Crystal	Space group	System	Method	Remark	Result
monoclinic Ge3N8Si3	Pm	Al incorporated on the Ge sublattice (site 2 of 3), substitution level 1/6	revPBE	doubtful	total spin moment per cell 0.446 Bohr magnetons; largest single-site spin moment (m_max) 0.131 Bohr magnetons
AlVC2	P63mc	(11-20) surface, 4.9 Å film	DFT (PBEsol)	-	surface energy per unit area 2.29 J m-2
tetragonal copper aluminum ditelluride	I-42d	(110) surface, film thickness 8.5 Å	PBE+D4	doubtful: it includes the strain energy of another functional's geometry	surface energy per unit area 0.55 J m-2
monoclinic Pb4S2SeTe	C2/m	-	PW91	-	calculated band gap 0.53 eV